{"compound": "indium gallium oxide (amorphous, 1 In per 1 Ga)", "system": "O atom (neighbours In at 2.10 Å (which has 5 O), In at 2.22 Å (6 O), In at 2.30 Å (5 O), In at 2.35 Å (6 O); 2.99 Å from the defect) at an O vacancy holding one H (charge +1; as H on metal; the missing O was bonded to 2 In and 1 Ga; nearest metals In at 1.8 Å, In at 2.0 Å, Ga at 2.8 Å, In at 3.6 Å and Ga at 3.7 Å)", "method": "r²SCAN ΔSCF", "remark": "not checked against measurements; a learned potential made the glass; includes a lasting rearrangement of the glass; without the cell's charged background, about 0.2 eV higher per unit of positive charge", "O 1s binding energy relative to the average for oxygen in the defect-free film [eV]": -0.21}
{"compound": "fluorine-modified amorphous HfO₂ in which 0.8 out of 6.7 OH per nm² have been substituted by F", "system": "reaction OH(surface) + HF(g) → F(surface) + H2O(g), 1.20 nm^2 surface supercell", "method": "rev-vdW-DF2//r²SCAN+rVV10", "remark": "not checked against measurements; one patch of a glass that a learned potential made", "average ΔE of reaction over the coverage range from zero to the present coverage [eV]": -0.72}
{"compound": "monoclinic HZO", "space_group": "Pc, monoclinic", "system": "substitutional La on the Hf site, polar orthorhombic phase, Hf and Zr in alternate (001) planes, charge 0, spin 1/2, about C1 symmetry, nucleus: Zr with 7 O at 2.03 to 2.27 Å, 2.27 Å from the atom with the most spin", "method": "r²SCAN on HSE06 geometries", "remark": "a lower, rearranged state exists; the defect's images may have set the spin's place; the isotropic part is numerically unsure by about 3 MHz; the isotropic part lacks core polarization; in a test radical the isotropic part was over 25% off the all-electron value", "isotropic hyperfine parameter a for zirconium-91 [MHz]": 4.33}
{"compound": "Si(001)-2×1 with adsorbed H on all spectator sites", "system": "cell's unreacted Si-H bonds (14, held in place) around the step Cl* + H* → HCl(g) (with both atoms from the first of two neighbouring top atoms that aren't dimerised (SiH-Cl and SiH-H); each site atom also has an outer H), supercell cross-section 2.4 nm²", "method": "PBEsol Born charges", "remark": "not checked against measurements; rough, from few k-points", "summed IR stretch intensity (before the step, E ⊥ surface) [km/mol]": 169}